Simulation summary

Crystal  Symmetry  Case  Functional  Remark  Result
CoPtSi4  I41/amd  fixed CoNiSi4 cell  PW91  -  theoretical energy band gap 0.00 eV
H4MgO4Zn  P2/m  ε_biax = -1.2% in the (100) plane  PBE+D3(BJ)  -  ε⊥ (normal to the (100) plane) 0.614 %
AuCuSn2  P-3m1  [0001] axis strained uniaxially by -2.4%  TPSS  -  mean density of states in a window of roughly ±0.2 eV centred on EF 0.314 states/eV per atom; average Fermi velocity 11.70 10⁵ m/s
BaTaO3  Pm-3m  -  DFT (PBE)  -  bulk modulus K 178 GPa
Ge3Ni2Pt2Si  Pm  ε_biax = +1.5% in the (010) plane  r2SCAN meta-GGA  -  lattice constant a 5.561 Å; b lattice parameter 3.517 Å; lattice parameter c 6.073 Å; ρ_calc 10.54 g cm⁻³; average nearest-neighbor distance 2.402 Å; shortest bond length from Si to its first coordination sphere 2.329 Å
TaNbAsP  Imm2  +1.5% biaxial strain in the (001) plane  WC  doubtful: the average over energy may be far from the value at the Fermi level itself, and can even change the other way  mean density of states in a window of roughly ±0.2 eV centred on EF 0.170 states/eV per atom
GeO8SiSn2  Cmmm  [001] axis strained uniaxially by -2.4%  MACE-MPA-0 (machine-learned potential)  -  E_strained − E_unstrained 6.142 meV/atom; uniaxial normal stress (compression negative) -7.788 GPa
As2Cd3I2Mn  P3m1  [1-100] axis strained uniaxially by +2%  DFT (PBEsol)  -  average transverse strain -0.729 %